model 4 of SiO2 on polar 4H-SiC surfaces, regular C-C bond with added H (charge 0; spin moment 1 μB; 1.0 Å into the 4H-SiC from the interface at the Si face (0001) of 4H-SiC; nearest its centre are C at 0.7 Å, C at 1.2 Å and H at 1.3 Å) in a stack; PBEsol on HSE06 geometries (remark: atoms' shifts narrowly missed their lab check; one small model of the interface; the passivant doesn't stay bonded at the defect; the named bond stays whole, and another breaks); initial-state C 1s XPS shift produced by the defect at a single atomic site 0.7 Å from its center -0.80 eV; initial-state C 1s XPS shift produced by the defect at a single atomic site 1.2 Å from its center 0.01 eV; initial-state C 1s XPS shift produced by the defect at a single atomic site 2.0 Å from its center 0.00 eV; initial-state C 1s XPS shift produced by the defect at a single atomic site 2.3 Å from its center -1.18 eV; defect-induced ΔEB(Si 2p) (initial state, one atom 2.5 Å from the defect center, lower of 2 distinct values there) 0.07 eV; initial-state contribution to the defect-induced Si 2p binding-energy shift ΔEB of an individual atom 2.5 Å from the defect center (algebraically higher of 2 distinct shifts at that distance) 0.13 eV
indium gallium zinc oxide (P2/m), oxygen–gallium divacancy (Vac_O–Vac_Ga), Ga and Zn ordered in rows, charge 0, spin 1/2, on the O site with 2 Ga and 2 Zn at a mean 1.99 Å, about C1 symmetry, nucleus: Zn with 4 O at 1.91 to 2.00 Å, 2.34 Å from the atom with the most spin; PBEsol on HSE06 geometries (remark: the isotropic part lacks core polarization); ⁶⁷Zn isotropic hyperfine interaction A_iso -18.8 MHz; b(⁶⁷Zn) (hyperfine convention A∥ = a + 2b) 5.35 MHz